First-principles data

bare W(110), reaction HfCp(NMe2)3 → Hf(C5H5)(NMe2)2* + NMe2* (HfCp(NMe2)3 = (cyclopentadienyl)tris(dimethylamido)hafnium) at a full inhibitor layer of ethanol (bound by EtOH → C2H5O* + ½ H2; 6.7 per nm²), 1.48 nm² cell, gas at 10 Pa
functional: transition-state theory on rev-vdW-DF2//r2SCAN+rVV10
remark: not checked against measurements; from a constrained structure, not a true saddle; the final products' energy is unknown; the inhibitors move aside, over an unknown barrier; with estimated vibrations
log₁₀ of the net reaction rate per surface site (s⁻¹) at 150 °C, side reactions ignored: -63.3
log₁₀ of the net reaction rate per surface site (s⁻¹) at 250 °C, side reactions ignored: -52.5
log₁₀ of the net reaction rate per surface site (s⁻¹) at 350 °C, side reactions ignored: -45.2

hydroxylated m-ZrO2(-111), bridging OH coverage 4.5 nm⁻², reaction MoOF4 → MoOF3* + F*, 1.33 nm² periodic slab, gas held at 10 Pa
functional: transition-state theory on rev-vdW-DF2//r2SCAN+rVV10
remark: this method missed its lab check on sticking probabilities; includes a rearrangement of the surface; the product can fall back, so it assumes a further step that takes 1 s; with estimated vibrations
log₁₀ of the net reaction rate per surface site (s⁻¹) at 150 °C, side reactions ignored: -12.7
log₁₀ of the net reaction rate per surface site (s⁻¹) at 250 °C, side reactions ignored: -10.3
log₁₀ of the net reaction rate per surface site (s⁻¹) at 350 °C, side reactions ignored: -8.7
log₁₀ of the net reaction rate per surface site (s⁻¹) at 450 °C, side reactions ignored: -7.6

bare (110) face of molybdenum, reaction Ru(EtCp)2 → C14H17Ru* + H* (by C-H scission; Ru(EtCp)2 = bis(ethylcyclopentadienyl)ruthenium) at a full inhibitor layer of butylphosphonic acid (bound by BuPO3H2 → PC4H10O3* + ½ H2; 5.9 per nm²), 1.54 nm² periodic slab, gas held at 10 Pa
functional: transition-state theory on rev-vdW-DF2//r2SCAN+rVV10
remark: not checked against measurements; a surface atom is drawn up, over an unknown barrier; an inhibitor lifts off the surface, over an unknown barrier; from a constrained structure, not a true saddle; includes a rearrangement of the surface; its electronic state is in doubt; the final products' energy is unknown; the inhibitors move aside, over an unknown barrier; with estimated vibrations
log₁₀ of the net reaction rate per surface site (s⁻¹) at 150 °C, side reactions ignored: -103.4
log₁₀ of the net reaction rate per surface site (s⁻¹) at 250 °C, side reactions ignored: -83.9
log₁₀ of the net reaction rate per surface site (s⁻¹) at 350 °C, side reactions ignored: -70.7

bare (0001) face of ruthenium, reaction TiBr4 → TiBr3* + Br*, 1.01 nm² periodic slab, gas held at 10 Pa
functional: transition-state theory on rev-vdW-DF2//r2SCAN+rVV10
remark: this method missed its lab check on sticking probabilities; a higher saddle may lie on the way; other bonds change too; the adsorbed molecule has a nearly broken bond; the product can fall back, so it assumes a further step that takes 1 s
log₁₀ of the net reaction rate per surface site (s⁻¹) at 150 °C, side reactions ignored: 2.5
log₁₀ of the net reaction rate per surface site (s⁻¹) at 250 °C, side reactions ignored: 2.0
log₁₀ of the net reaction rate per surface site (s⁻¹) at 350 °C, side reactions ignored: 1.6
log₁₀ of the net reaction rate per surface site (s⁻¹) at 450 °C, side reactions ignored: 1.4

amorphous Al2O3 film surface with an areal OH density of 7.2/nm², reaction O-[C4H12NSi]* + MoOF4 → O-MoOF3* + [C4H12NSi]F at a full inhibitor layer of bis(dimethylamino)dimethylsilane (bound by SiMe2(NMe2)2 + H* → SiC4H12N* + C2H7N; 1.8 per nm²), less one molecule per cell,, 1.11 nm² periodic slab, gas held at 10 Pa
functional: transition-state theory on rev-vdW-DF2//r2SCAN+rVV10
remark: not checked against measurements; from a constrained structure, not a true saddle; one patch of a glass that a learned potential made; other bonds change too; the slab has a lower form; with estimated vibrations
log₁₀ of the net reaction rate per surface site (s⁻¹) at 250 °C, side reactions ignored: 4.2

OH-covered Cu2O(100) (5.6 bridging OH per nm²), a model for native Cu oxide, reaction O-H* + Hf(NMe2)4 → O-Hf(NMe2)3* + HNMe2 (Hf(NMe2)4 = tetrakis(dimethylamido)hafnium) at a full inhibitor layer of acetylacetone (enol) (bound by Hacac + OH* → C5H7O2* + H2O; 2.8 per nm²), 1.43 nm² periodic slab, gas held at 10 Pa
functional: transition-state theory on rev-vdW-DF2//r2SCAN+rVV10
remark: not checked against measurements; with estimated vibrations
log₁₀ of the net reaction rate per surface site (s⁻¹) at 150 °C, side reactions ignored: -30.2
log₁₀ of the net reaction rate per surface site (s⁻¹) at 250 °C, side reactions ignored: -25.5
log₁₀ of the net reaction rate per surface site (s⁻¹) at 350 °C, side reactions ignored: -22.2

SiOCH, modeled as methylated amorphous SiO2 with 2.8 Si-CH3 and 1.4 OH per nm², reaction O-[C4H12NSi]* + MoO2Cl2 → O-MoOCl2(O[C4H12NSi])* at a full inhibitor layer of bis(dimethylamino)dimethylsilane (bound by SiMe2(NMe2)2 + H* → SiC4H12N* + C2H7N; 0.7 per nm²), 1.45 nm² periodic slab, gas held at 10 Pa
functional: transition-state theory on optB88-vdW//r2SCAN+rVV10
remark: not checked against measurements; from a constrained structure, not a true saddle; one patch of a glass that a learned potential made; the product can fall back, so it assumes a further step that takes 1 s; the slab may have a lower form; with estimated vibrations
log₁₀ of the net reaction rate per surface site (s⁻¹) at 250 °C, side reactions ignored: -11.7
log₁₀ of the net reaction rate per surface site (s⁻¹) at 400 °C, side reactions ignored: -10.3
log₁₀ of the net reaction rate per surface site (s⁻¹) at 550 °C, side reactions ignored: -10.8

amorphous Ta2O5 film surface with an areal OH density of 4.7/nm², reaction [C5H7O2]* + HfCl4 → Cl* + [C5H7O2]HfCl3* at a full inhibitor layer of acetylacetone (enol) (bound by Hacac + OH* → C5H7O2* + H2O; 3.1 per nm²), less one molecule per cell,, 1.27 nm² periodic slab, gas held at 10 Pa
functional: transition-state theory on rev-vdW-DF2//r2SCAN+rVV10
remark: not checked against measurements; a higher saddle may lie on the way; from a constrained structure, not a true saddle; one patch of a glass that a learned potential made; the product can fall back, so it assumes a further step that takes 1 s; the slab has a lower form; with estimated vibrations
log₁₀ of the net reaction rate per surface site (s⁻¹) at 150 °C, side reactions ignored: -19.4
log₁₀ of the net reaction rate per surface site (s⁻¹) at 250 °C, side reactions ignored: -15.7
log₁₀ of the net reaction rate per surface site (s⁻¹) at 350 °C, side reactions ignored: -13.2